First-principles data

* monoclinic YHTe2 (#11): DD-PBE0 computed E_gap 1.5 eV
* tetragonal AlN (#136): r²SCAN computed E_gap 4.5 eV; vs measured: AlN (P63mc): band gap = 6.28 eV